Computed values

## amorphous Al2O3 on amorphous InGa3Zn2O8, model's 6 Al atoms bonded to six O in the amorphous Al2O3 in a stack
PBEsol on HSE06 geometries results
remark: atoms' shifts narrowly missed their lab check; one small model of the interface; the frozen core made Al's shifts 12% off in test molecules
site-averaged Al 2p XPS binding energy shift from the mean peak position inside the amorphous Al₂O₃ (initial-state approximation): 0.14 eV
min ΔE_B(Al 2p, initial state) relative to the amorphous Al₂O₃ interior mean: -0.30 eV
maximum initial-state Al 2p core-level shift relative to the mean line inside the amorphous Al₂O₃: 0.50 eV

## slab of Al₀.₂₅Ga₀.₇₅N with SiO₂-covered polar faces, model's 3 Al atoms bonded to three N and one O in the Al0.25Ga0.75N in a stack
PBEsol on HSE06 geometries results
remark: atoms' shifts narrowly missed their lab check; one small model of the interface; the frozen core made Al's shifts 12% off in test molecules
site-averaged Al 2p XPS binding energy shift from the mean peak position inside the Al₀.₂₅Ga₀.₇₅N (initial-state approximation): -0.01 eV
minimum initial-state Al 2p core-level shift relative to the mean line inside the Al₀.₂₅Ga₀.₇₅N: -0.57 eV
highest initial-state Al 2p binding-energy shift ΔE_B, measured from the mean peak position inside the Al₀.₂₅Ga₀.₇₅N: 0.80 eV

## TaN(001)–amorphous Al₂O₃–TaN(001) junction with O added at an areal density of 4.8 nm⁻², model's 8 Al atoms bonded to six O in the amorphous Al2O3 in a stack
PBEsol on r2SCAN geometries results
remark: atoms' shifts narrowly missed their lab check; one small model of the interface; the stack has a lower, rebuilt form; the shift's zero is unsure by a few tenths of an eV; the frozen core made Al's shifts 12% off in test molecules
mean initial-state ΔE_B(Al 2p) relative to the mean E_B at 3–5.5 Å from the metal in amorphous Al₂O₃: 0.07 eV
lowest initial-state Al 2p chemical shift referenced to the mean peak position in amorphous Al₂O₃ between 3 and 5.5 Å from the metal: -0.57 eV
maximum Al 2p initial-state CLS with respect to the average line position 3–5.5 Å from the metal in a-Al₂O₃: 0.64 eV

## amorphous Al₂O₃ with an amorphous HfO₂ overlayer, model's 19 Al atoms bonded to four O in the amorphous Al2O3 in a stack
PBEsol on HSE06 geometries results
remark: atoms' shifts narrowly missed their lab check; one small model of the interface; the frozen core made Al's shifts 12% off in test molecules
site-averaged Al 2p XPS binding energy shift from the mean peak position inside the amorphous Al₂O₃ (initial-state approximation): -0.03 eV
min ΔE_B(Al 2p, initial state) relative to the amorphous Al₂O₃ interior mean: -0.40 eV
maximum initial-state Al 2p core-level shift relative to the mean line inside the amorphous Al₂O₃: 0.35 eV

## amorphous Al2O3 on β-Ga2O3(-201), model's 10 Al atoms bonded to six O in the amorphous Al2O3 in a stack
PBEsol on HSE06 geometries results
remark: atoms' shifts narrowly missed their lab check; one small model of the interface; the glass has partly ordered; the frozen core made Al's shifts 12% off in test molecules
site-averaged Al 2p XPS binding energy shift from the mean peak position inside the amorphous Al₂O₃ (initial-state approximation): 0.26 eV
min ΔE_B(Al 2p, initial state) relative to the amorphous Al₂O₃ interior mean: -0.33 eV
maximum initial-state Al 2p core-level shift relative to the mean line inside the amorphous Al₂O₃: 0.72 eV

## amorphous Al₂O₃ film between (111)-oriented platinum electrodes, model's 24 Al atoms bonded to five O in the amorphous Al2O3 in a stack
PBEsol on r2SCAN geometries results
remark: atoms' shifts narrowly missed their lab check; one small model of the interface; the shift's zero is unsure by a few tenths of an eV; the frozen core made Al's shifts 12% off in test molecules
mean initial-state ΔE_B(Al 2p) relative to the mean E_B at 3–5.5 Å from the metal in amorphous Al₂O₃: 0.29 eV
lowest initial-state Al 2p chemical shift referenced to the mean peak position in amorphous Al₂O₃ between 3 and 5.5 Å from the metal: -0.64 eV
maximum Al 2p initial-state CLS with respect to the average line position 3–5.5 Å from the metal in a-Al₂O₃: 0.92 eV

## sandwich of non-crystalline Al₂O₃ between tungsten (110) slabs enriched in oxygen by 6.2 atoms per nm², model's 30 Al atoms bonded to four O in the amorphous Al2O3 in a stack
PBEsol on r2SCAN geometries results
remark: atoms' shifts narrowly missed their lab check; one small model of the interface; the stack has a lower, rebuilt form; the shift's zero is unsure by a few tenths of an eV; the frozen core made Al's shifts 12% off in test molecules
mean initial-state ΔE_B(Al 2p) relative to the mean E_B at 3–5.5 Å from the metal in amorphous Al₂O₃: -0.14 eV
lowest initial-state Al 2p chemical shift referenced to the mean peak position in amorphous Al₂O₃ between 3 and 5.5 Å from the metal: -0.95 eV
maximum Al 2p initial-state CLS with respect to the average line position 3–5.5 Å from the metal in a-Al₂O₃: 0.55 eV

## o-Hf₀.₅Zr₀.₅O₂(100)/a-Al₂O₃ heterostructure, model's 6 Al atoms bonded to six O in the amorphous Al2O3 in a stack
PBEsol on HSE06 geometries results
remark: atoms' shifts narrowly missed their lab check; one small model of the interface; the alloy is an ordered stand-in; the frozen core made Al's shifts 12% off in test molecules
site-averaged Al 2p XPS binding energy shift from the mean peak position inside the amorphous Al₂O₃ (initial-state approximation): 0.24 eV
min ΔE_B(Al 2p, initial state) relative to the amorphous Al₂O₃ interior mean: -0.34 eV
maximum initial-state Al 2p core-level shift relative to the mean line inside the amorphous Al₂O₃: 0.65 eV

## amorphous Al2O3 on ZnO(11-20), model's 3 Al atoms bonded to six O in the amorphous Al2O3 in a stack
PBEsol on HSE06 geometries results
remark: atoms' shifts narrowly missed their lab check; one small model of the interface; the frozen core made Al's shifts 12% off in test molecules
site-averaged Al 2p XPS binding energy shift from the mean peak position inside the amorphous Al₂O₃ (initial-state approximation): 0.00 eV
min ΔE_B(Al 2p, initial state) relative to the amorphous Al₂O₃ interior mean: -0.08 eV
maximum initial-state Al 2p core-level shift relative to the mean line inside the amorphous Al₂O₃: 0.17 eV